crystal; symmetry; method; remark; ΔE_f [eV per atom]
ordered Sn₀.₃₇₅Ge₀.₆₂₅; Cm; LAK; -; 0.11
Sn₂BiTaO₆; P4/mmm; MACE-MPA-0 (machine-learned potential); -; -1.58
CdMgSSe; R3m; DFT (LDA); -; -1.01
WNbSb₂; P6̄m2; MACE-MPA-0 (machine-learned potential); doubtful: it relaxed to a cell whose proportions differ from the given one's by over 8%; 0.25
Na4TiCrO6; C2/c; PBE+U; -; -2.37
YFe₄As₂; P4₂/mnm; DFT-PBE; -; -0.43
WMoSb₂I₂; P6̄m2; rev-vdW-DF2; -; 0.34
MgYAuIn; F4̄3m; DFT (LDA); doubtful: it includes the strain energy of another functional's geometry; -0.61
Sr2ScNbO6; Pmm2; DFT-PBE; doubtful: it includes the strain energy of another functional's geometry; -3.01
Cu₂OSe; C2; DFT (LDA); -; -0.36
Mg₂Cd₂Se₃Te; Pmm2; DFT-PBE; -; -0.86
VGe₃; Pm3̄n; DFT-PBE; -; 0.21